Calculated properties

We ran DFT (r2SCAN) on an O atom (bonded to 2 In and 2 Zn; 2.56 Å from the defect) at interstitial H (charge -1; as H on metal; nearest metals Zn at 1.6 Å, Zn at 1.7 Å, Ga at 2.7 Å, Zn at 3.1 Å and In at 3.1 Å) in reduced-density amorphous InGaZnO4 (ρ = 5.24 g cm⁻³) (remark: not checked against measurements; a learned potential made the glass; usually not the lowest form at this charge; without the cell's charged background, about 0.2 eV higher per unit of positive charge; with the core hole its sign may differ) and found that its initial-state oxygen 1s core-electron binding energy minus its mean value in the film without defects is -0.47 eV and its defect-induced initial-state shift in the O 1s binding energy of the same atom is -0.17 eV.